Calculated properties

initially bare 4H-SiC(11-20), after adsorbing 14.9 F per nm², reaction 1/2 F2(g) → F(surface), 1.07 nm² cell by RPBE//r2SCAN+rVV10 (remark: r2SCAN+rVV10 missed its lab check on metals; a rebuilt layer, which a real surface needn't reach) -> average ΔE of reaction over the coverage range from zero to the present coverage -3.88 eV, average ΔE of reaction over the coverage range from 11.2 per nm² to the present coverage -3.27 eV
low-density amorphous form of SiO2, reaction Si-O + NH3 → Si-NH2 + H-O of one molecule with one Si-O bond, at one 1.63 Å bond picked for a low transition state and for a low product, with the attacked Si bonded to 4 O, and the leaving O to 2 Si at an angle of 160° to the bond by PBE0-D3(BJ) on r2SCAN+rVV10 geometries (remark: barely checked against measurements; the glass is a bond-switching model; probably about 0.2 eV too low, to judge by coupled cluster on molecules) -> saddle-point energy (isolated molecule + pristine glass taken as zero) 0.57 eV, transition-state energy above the molecule's lowest state beside the bond 1.42 eV
S diffusion along the Σ7 (21-30)[0001] symmetric tilt grain boundary in hcp Ru by r²SCAN (remark: this method missed its lab check; may depend on the cell's width) -> diffusion activation energy along [4-510], including any defect formation 3.31 eV, activation energy in the easiest direction minus the bulk value -1.75 eV, lowest grain-boundary diffusion activation energy relative to bulk, including the segregation energy -4.20 eV
polar orthorhombic (Pca21) Hf0.5Zr0.5O2 with N on 3.12% of the anion sites and compensating vacancies on 1.56% of the O sites, (111) film at -2% biaxial strain, one quasi-random Hf16Zr16O61N2 cell, single domain, axis 1 the long one and 3 along the polarization as counted from fluorite by GGA-PBEsol (remark: not checked against measurements) -> elastic stiffness coefficient c44 (Voigt notation) 82 GPa, elastic stiffness coefficient c55 (Voigt notation) 89 GPa, elastic stiffness coefficient c66 (Voigt notation) 122 GPa
Si [Fd-3m], W substituting for Si at the 90° Shockley partial, Burgers vector 1/6⟨112⟩, line along ⟨110⟩, glide plane (111), core structure: glide set, with the single-period reconstruction, one defect per 15.4 Å of line by HSE06 on r2SCAN geometries (remark: the same calculation in r2SCAN missed its lab check; the clean core has a lower form, which was corrected for) -> defect–dislocation binding energy at E_F = E_V + 0.1 eV, positive for attraction 1.30 eV, defect–dislocation binding energy at E_F = E_V + 0.98 eV, positive for attraction 1.57 eV
amorphous Ga-Zn oxide (Ga:Zn = 1:1), O atom (bonded to 2 Ga and 1 Zn; to 2 Ga and 2 Zn without the defect; 1.90 Å from the defect) at interstitial H (charge +1; as a hydroxyl; nearest metals Zn at 2.5 Å, Ga at 2.5 Å, Zn at 2.5 Å, Zn at 2.6 Å and Ga at 2.8 Å) by LAK on r2SCAN geometries (remark: such values missed their lab check; a learned potential made the glass; includes a lasting rearrangement of the glass) -> C_Q (e²qQ/h) of ¹⁷O 4.92 MHz
elementary step cyclo[C(CH2CH3)CH2CH2CH2CH2]_ads → cyclo[C(CH2CH3)CH2CH2CH2CH]_ads + H_ads at the Al-terminated NiAl(100) surface by harmonic transition-state theory on RPBE//rev-vdW-DF2 -> 200 °C forward rate constant, log10(k/s⁻¹) 4.1, 300 °C forward rate constant, log10(k/s⁻¹) 5.8, 400 °C forward rate constant, log10(k/s⁻¹) 7.0, log10 of the reverse rate coefficient in s⁻¹ per surface site at 300 °C, for unit coverages of the reacting species 1.4
interstitial O near the interface of amorphous SiO2 on amorphous InGaZnO4 (model 2), 1.1 Å into the amorphous SiO2 from interface 2, bonded to 1 In + 1 O at charge +1, bonded to 3 In at charge -2 by HISS (remark: one site in one model; a metastable level in HSE06; includes a wider rearrangement of the stack; the defect moves or rebonds away from this site; not converged with the cell's size; the same calculation in HSE06 missed its lab check) -> ε(-1/-2) − E_VBM, a-InGaZnO4 1.51 eV
TiCl4 + SiCl3 → TiCl3 + SiCl4 reaction with all species adsorbed on Si/Ti-terminated Ti5Si3(0001) by RPBE//rev-vdW-DF2 (remark: the program warned about an electronic state; a much lower path may exist; only an estimate, as no saddle converged; further bonds break past the saddle) -> activation energy relative to the separately adsorbed reactants 2.04 eV
rearranged form of amorphous HfO2 with F, then modified (O replaced by 2 F: 3.3 per nm²), recoil ejection of HfF from the surface, kick along the outward normal to the group HfF as a whole, which has 6 Hf-F bonds to the surface and whose Hf lies 1.82 Å below the highest atom, 1.19 nm² cell at 0 K, one trajectory after a recoil of 15.9 eV, the departing fragment being the kicked atoms with any ligands that hung on them, less any that have broken away by r2SCAN molecular dynamics (remark: may be off, as the trajectory didn't conserve energy well; a learned potential made the glass) -> rise of the leaving fragment at t = 141.75 fs 3.50 Å, rise of the leaving fragment at t = 170.66 fs 4.05 Å, rise of the leaving fragment at t = 194.66 fs 4.54 Å, rise of the leaving fragment at t = 220.96 fs 5.04 Å, rise of the leaving fragment at t = 250.65 fs 5.53 Å
wurtzite GaN [P63mc], Al on Ga's site next to P on N's site, net spin 1 μB at charge +1 and 0 μB at charge 0 by r²SCAN (remark: the pair isn't bound at some charges; one charge would lose its carrier to a band; depends on the cell's size; such energies were too low in their lab check) -> vertical emission energy for radiative capture of an electron by the defect in charge state +1 2.20 eV, vertical absorption energy for exciting a valence band electron to the defect at charge +1 0.17 eV
conversion of adsorbed CH3CH2I to adsorbed CH2CH2I plus adsorbed hydrogen on Ir(111) covered beforehand by 1.9 hfac per nm², 1.61 nm² cell, hfac: hexafluoroacetylacetonate by optB88-vdW//rev-vdW-DF2 (remark: not checked against measurements) -> surface reaction energy ΔE, each adsorbate in its own cell 0.13 eV